Computed values

Calculations on a single Mn adatom on bare MgO(100) with PBEsol (remark: the same calculation in r2SCAN+rVV10 missed its lab check on metal adatoms) yield an adsorption energy from the free atom (negative if bound) of -1.054 eV.

With PBEsol, we obtain for the F adatom on single-layer 1T-ZrS₂ (remark: not checked against measurements) an adsorption energy from the free atom (negative if bound) of -3.163 eV.

With HSE06+D3(BJ)//r²SCAN+rVV10, we obtain for Mn on C(111) diamond fully capped with H (one per top C atom), single-adatom limit (remark: the same calculation in r2SCAN+rVV10 missed its lab check on metal adatoms) an adsorption energy from the free atom (negative if bound) of -0.308 eV.

Calculations on a single Zr adatom on the Rh(111) surface with RPBE (remark: the same calculation in r2SCAN+rVV10 missed its lab check on metal adatoms) yield an adsorption energy from the free atom (negative if bound) of -6.918 eV.

With PBEsol, we obtain for a single O adatom on Zn(0001) (remark: not checked against measurements) an adsorption energy from the free atom (negative if bound) of -5.503 eV.

Calculations on the Si adatom on single-layer 1T-SnS₂ with HSE06+D3(BJ)//r²SCAN+rVV10 (remark: not checked against measurements) yield an adsorption energy from the free atom (negative if bound) of -2.628 eV.

Calculations on a single Al adatom on the Au(100) surface with RPBE (remark: the same calculation in r2SCAN+rVV10 missed its lab check on metal adatoms) yield an adsorption energy from the free atom (negative if bound) of -3.757 eV.

With rev-vdW-DF2, we obtain for a single tin adatom on the silicon (100)-(2×1) surface with one hydrogen atom bonded to every dimer atom (remark: the same calculation in r2SCAN+rVV10 missed its lab check on metal adatoms) an adsorption energy from the free atom (negative if bound) of -2.189 eV.

With PBEsol, we obtain for a single W atom adsorbed on Ti(0001) at a biaxial strain of −3% (remark: the same calculation in r2SCAN+rVV10 missed its lab check on metal adatoms; the program warned about an electronic state; functionals disagree on its spin; the clean slab's structure differs between functionals) an adsorption energy from the free atom (negative if bound) of -7.105 eV.

With rev-vdW-DF2, we obtain for a single Al adatom on bare GaAs(110) (remark: the same calculation in r2SCAN+rVV10 missed its lab check on metal adatoms) an adsorption energy from the free atom (negative if bound) of -2.161 eV.

With r²SCAN+rVV10, we obtain for a single Ti adatom on the W(211) surface (remark: this method missed its lab check on metal adatoms; the program warned about an electronic state; the slab's magnetism may be an artefact) an adsorption energy from the free atom (negative if bound) of -5.598 eV.

Calculations on a single In adatom on bare RuAl(110) with RPBE (remark: the same calculation in r2SCAN+rVV10 missed its lab check on metal adatoms) yield an adsorption energy from the free atom (negative if bound) of -2.702 eV.

Calculations on a single Hf adatom on the Mo(100) surface with r²SCAN+rVV10 (remark: this method missed its lab check on metal adatoms; probably depends on the cell's size; the slab's magnetism may be an artefact) yield an adsorption energy from the free atom (negative if bound) of -6.915 eV.

With PBEsol, we obtain for a single Au adatom on Ag(100) (remark: the same calculation in r2SCAN+rVV10 missed its lab check on metal adatoms) an adsorption energy from the free atom (negative if bound) of -3.266 eV.

Calculations on a single Co adatom on Al(111) with In in a quarter of its top layer with RPBE (remark: the same calculation in r2SCAN+rVV10 missed its lab check on metal adatoms; the adatom is metastable, as it's lower once it enters or rearranges the surface; functionals disagree on its spin; the added element's arrangement is assumed) yield an adsorption energy from the free atom (negative if bound) of -3.593 eV.

Calculations on a single Co adatom on Au-substituted Ru(0001) (Au in 1/4 of the top layer) with r²SCAN+rVV10 (remark: this method missed its lab check on metal adatoms; the slab's magnetism may be an artefact; the added element's arrangement is assumed) yield an adsorption energy from the free atom (negative if bound) of -3.968 eV.

With PBEsol, we obtain for a single adatom of Al on a one-layer-thick WS₂ sheet (remark: the same calculation in r2SCAN+rVV10 missed its lab check on metal adatoms) an adsorption energy from the free atom (negative if bound) of -1.321 eV.

With RPBE, we obtain for a single P adatom on the Hf(0001) surface (remark: not checked against measurements; the program warned about an electronic state; the slab's magnetism may be an artefact) an adsorption energy from the free atom (negative if bound) of -5.179 eV.

Calculations on a single Zn adatom on the Ir(100) surface with RPBE (remark: the same calculation in r2SCAN+rVV10 missed its lab check on metal adatoms) yield an adsorption energy from the free atom (negative if bound) of -2.002 eV.

With r²SCAN+rVV10, we obtain for one Sn adatom on TiN(111) fully covered with NH at the bulk-continuation N sites (remark: this method missed its lab check on metal adatoms; an idealized termination) an adsorption energy from the free atom (negative if bound) of -2.464 eV.

Calculations on a single Ni adatom on Pt(100) with r²SCAN+rVV10 (remark: this method missed its lab check on metal adatoms) yield an adsorption energy from the free atom (negative if bound) of -4.885 eV.

With PBEsol, we obtain for a single Bi adatom on the Mg(0001) surface (remark: the same calculation in r2SCAN+rVV10 missed its lab check on metal adatoms) an adsorption energy from the free atom (negative if bound) of -3.113 eV.

Calculations on a single Co adatom on Ta(110) with Ir in a quarter of its top layer with r²SCAN+rVV10 (remark: this method missed its lab check on metal adatoms; the added element's arrangement is assumed) yield an adsorption energy from the free atom (negative if bound) of -4.476 eV.

Calculations on an isolated C adatom on single-layer hexagonal BN with PBEsol (remark: not checked against measurements; the adatom is metastable, as it's lower once it enters or rearranges the surface) yield an adsorption energy from the free atom (negative if bound) of -1.550 eV.